Simulation summary

TiWCu in P4/nmm; DFT-LDA (remark: doubtful: it includes the strain energy of another functional's geometry); formation enthalpy: -0.13 eV atom⁻¹
La2YScO6 in P-6m2; GGA-PBEsol; ⟨ε_∞⟩: 3.846; long-wavelength index of refraction (isotropic average): 1.961; refractive index difference n_e − n_o: 0.269
WCu4 in I4/mmm; MACE-MPA-0 (machine-learned potential); elastic tensor component C44: 94.99 GPa; ν_VRH: 0.341; v_L (polycrystal): 4.543 km/s; polycrystalline shear wave velocity: 2.234 km/s; Debye temperature from elastic constants: 319.2 K
BaCaAg2As2 in P-3m1, +2% biaxial (11-20) strain at constant perpendicular cell length; r2SCAN+SOC (remark: doubtful: the gap is so narrow that the bands may be crossed or inverted); calculated minimum direct band gap: 0.058 eV